formula & space group & observed & theory & result \\
\hline
Ca2BiCl & R-3m, rhombohedral & - & HSE06 hybrid DFT & calculated direct band gap 0.98 eV \\
K2NiF6 & Fm-3m & - & HSE06 hybrid DFT & calculated direct band gap 4.59 eV \\
beta-K2CO3 & C2/c, monoclinic & K2CO3 (P21/c): density = 2.43 g/cm³ (298 K) & HSE06 hybrid DFT & calculated direct band gap 5.52 eV; density ρ 2.38 g/cc \\
LiZnSb & P4/nmm, tetragonal & - & HSE06 hybrid DFT & calculated direct band gap 0.29 eV \\
LaAgCdP2 & P3m1, trigonal & - & HSE06 hybrid DFT & calculated direct band gap 1.51 eV \\
RbTlO2 & R-3m, rhombohedral & - & HSE06 hybrid DFT & calculated direct band gap 2.20 eV; density ρ 8.02 g/cc; energy above the convex hull of competing phases -33 meV per atom \\
Tl2CdGeTe4 & I-42m, tetragonal & - & HSE06 hybrid DFT & calculated direct band gap 0.76 eV \\
scheelite-type BaMoO4 & I41/a & optical gap = 4.3 eV (scheelite, powder, solid-state synthesis at 900 C, crystallite size 154 nm, UV-Vis absorption) & HSE06 hybrid DFT & calculated direct band gap 5.59 eV \\
MgHg3Te4 & P-43m, cubic & - & HSE06 hybrid DFT & calculated direct band gap 0.77 eV \\